r²SCAN gives a Ga atom (bonded to 4 O; 3.12 Å from the defect) at an O vacancy holding one H (charge -1; as H on metal; the missing O was bonded to 1 In and 3 Ga; nearest metals Ga at 1.8 Å, Ga at 2.0 Å, In at 2.5 Å, Ga at 2.5 Å and Ga at 3.1 Å) in amorphous InGaZnO_x (In/Ga/Zn molar ratio 1/4/1) (remark: not checked against measurements; a learned potential made the glass; metals trap two of the electrons, and in HSE06 such forms are almost never as stable as charge +1; without the cell's charged background, about 0.2 eV higher per unit of positive charge; with the core hole its sign may differ) a Ga 1s binding energy shift without final-state effects, relative to the Ga average in the defect-free film of -0.02 eV and a ΔE<sub>B</sub>(Ga 1s, initial state) with respect to the same site in the defect-free cell of -0.08 eV.
rev-vdW-DF2 gives solid Co(C13H24N2)(CH2SiMe3)2 (C13H24N2 has SMILES Cc1c(C)[n+](C(C)(C)C)[c-]n1C(C)(C)C, CH2SiMe3 has SMILES C[Si](C)(C)[CH2-]) (molecular crystal, space group P21/c, 4 formula units per primitive cell) (remark: this method missed its lab check on differences between like compounds; this functional's sublimation energies depend on the pseudopotentials) a magnitude of the static lattice energy (vibrations neglected) of 163.4 kJ/mol, a Δ<sub>sub</sub>H at 298 K (approximated by static Δ<sub>sub</sub>E − 2RT) of 158.4 kJ/mol, a crystal dissociation energy into unrelaxed monomers of 167.5 kJ/mol and a single-molecule energy change on optimisation in vacuo from the solid-state geometry of -4.1 kJ/mol.
r2SCAN with half a core hole predicts that an O atom (neighbours Ga at 1.85 Å (which has 4 O), Zn at 1.93 Å (4 O), In at 2.17 Å (6 O); 3.27 Å from the defect) at an O vacancy (charge 0; the missing O was bonded to 1 Ga and 2 Zn; nearest metals Ga at 1.6 Å, Zn at 1.7 Å, Zn at 2.1 Å, Zn at 2.9 Å and Ga at 3.0 Å) in low-density amorphous InGaZnO<sub>4</sub> (5.24 g/cm³) (1 eV broadening, energy scale calibrated to ZnO's measured peak) (remark: such values missed their lab check; a learned potential made the glass; includes a lasting rearrangement of the glass) has an E<sub>onset</sub> (O K-edge, σ = 0.25 Mb) of 531.72 eV, a center of gravity of the O K-edge absorption from 528 to 548 eV of 538.79 eV, a photon energy of the 1st of 3 absorption maxima at the oxygen K edge of 537.6 eV, an E<sub>peak</sub> (O K-edge XAS, 2nd of 3 peaks) of 543.2 eV and an energy of the 3rd of 3 peaks in the O K-edge XAS spectrum of 545.4 eV.
ωB97X-D3(BJ) gives the gas-phase protolysis NbH3Cp2 + HCl → NbH3CpCl + CpH a first reactant's reacting Nb–C bond length of 2.37 Å, a Mayer bond order (MBO) of the reactive Nb–C bond in the first reactant of 2.02, a Hirshfeld charge of Nb in the first reactant of 0.41 e, a H–Cl bond length (reacting bond, second reactant) of 1.28 Å and a Mayer's bond order for the reacting hydrogen-chlorine bond in the second-listed reactant of 0.99.
rev-vdW-DF2 gives solid Bi(C8H18PS2)3 (C8H18PS2 has SMILES CC(C)CP(=S)([S-])CC(C)C) (molecular crystal, space group P21/c, 4 formula units per primitive cell) an average Bi–S bond length of 2.828 Å, a smallest intermolecular S–H separation of 2.70 Å, an intermolecular d<sub>min</sub>(H···H) of 2.12 Å and a smallest intermolecular C–H separation of 2.83 Å.
LDA on r2SCAN+rVV10 geometries gives (111)-oriented polar orthorhombic HfO<sub>2</sub> (space group Pca2_1) between short-circuited (0001)-oriented ruthenium electrodes (6 cation planes thick, hcp Ru strained to fit the film, abrupt single-domain model, polarization counted from cubic fluorite, with 1/2 F added for each outermost cation at its top interface, polarized toward the top interface) (remark: not checked against measurements) a ΔΦ<sub>Bn</sub> (top interface, vs. stoichiometric interface) of -0.06 eV.
rev-vdW-DF2 gives Pd6/MoS<sub>2</sub> monolayer, freestanding, with 1 in 16 top S atoms vacant (unreacted with the surface) (remark: the same calculation in r2SCAN+rVV10 missed its lab check; the flat form isn't level) a total energy difference, heaped or upright configuration minus flat-lying configuration of -0.81 eV.
ωB97M-V//ωB97X-D3(BJ) predicts that the product complex of the gas-phase abstraction TaCl5 + GeH3 → TaCl4 + GeH3Cl (doublet) (remark: not checked against measurements; strong spin-orbit coupling is left out) has a H − H(separated reactants) at 298 K of -98.0 kJ/mol.
RPBE gives Ge_2Si≡Ge• near SiO<sub>2</sub> on relaxed Si<sub>0.25</sub>Ge<sub>0.75</sub>(001) (0.5 Å into the Si0.25Ge0.75 from interface 2, total charge 0, reaction: Ge-H + H2O → Ge-OH + H2) (remark: one path at one site in one model; the products have a lower arrangement; not checked against measurements) a barrier height for the reverse reaction of 0.98 eV and a reaction energy ΔE<sub>r</sub> (E<sub>FS</sub> − E<sub>IS</sub>) of 1.00 eV.
r2SCAN+rVV10 gives a surface O atom (bonded to 2 Ti, and to Si of the adsorbate; 0.1 Å above the adsorbate-free surface's top heavy atom) beside reacted SiMe3Cl (split into C3H9Si (on O) and Cl (on Ti)) on bare TiO<sub>2</sub> rutile (110) surface (coverage 0.87 per nm²) (remark: other products may be lower) a d_O-Ti of 2.02 Å and a surface–adsorbate O–Si bond length of 1.70 Å.
PBE0-D3(BJ)/SMD//B3LYP-D4 predicts that the splitting of the silicon–oxygen bond in Si(OH)<sub>3</sub>-OH by an F⁻ ion in water (4 further explicit waters, etchant at 1 mol/L, an alternative to the lowest path found, associative path) (remark: this method missed its lab check) has a ΔG‡(25 °C, largest rise from reactants or any earlier minimum) of 72.7 kJ/mol.
r2SCAN+rVV10 gives the 8-formula-unit CaTiO<sub>3</sub> perovskite supercell with 1 La substituted for Ca and 1 Sc for Ti (one quasi-random cell, stress-free, space group P1) (remark: not checked against measurements) an O contribution to the valence band maximum of 0.95 and a Ti weight at the conduction band minimum (CBM) of 0.95.
LAK on r2SCAN geometries predicts that an O atom (bonded to 2 Ga and 1 Zn at 1.89 to 1.98 Å) in amorphous InGaZnO_x (In/Ga/Zn molar ratio 1/2/1) (defect-free, quenched sample 8) (remark: such values missed their lab check; a learned potential made the glass) has a ¹⁷O quadrupole coupling constant (C_Q) of 3.77 MHz.
ωB97M-V//r2SCAN+rVV10 gives the reaction Cr* + TiF4(g) → [1 Ti in Cr's place, with 1 F adsorbed]* + CrF3(g) at a top Cr atom (originally bonded to 5 O) on bare Cr2O3(01-12) (1.32 nm² cell) (remark: not checked against measurements) a conversion reaction energy of 0.82 eV.
rev-vdW-DF2 on rescaled r2SCAN+rVV10 geometries gives cleavage on the (10-10) plane of HfS<sub>2</sub> (space group P-3m1) (1T polytype, cut between atomic planes 1.05 Å apart, with S outermost on both sides) (remark: not checked against measurements; may depend on the slab's thickness) a relaxed W<sub>sep</sub> (1×1 cell, total for the two surfaces) of 1.629 J m⁻².
r2SCAN on HSE06 geometries predicts that Cr incorporated on the Hf sublattice in ordered Hf<sub>0.5</sub>Zr<sub>0.5</sub>O<sub>2</sub> (space group Pc) (polar orthorhombic phase, Hf and Zr in alternate (001) planes, charge -2, spin 2, about C1 symmetry, nucleus: Zr with 7 O at 2.05 to 2.24 Å, 3.39 Å from the atom with the most spin) (remark: hardly checked against measurements for such a metal; the isotropic part lacks core polarization; in a test radical the isotropic part was over 25% off the all-electron value) has a ⁹¹Zr anisotropic hyperfine coupling constant b (A∥ = a + 2b) of -0.17 MHz.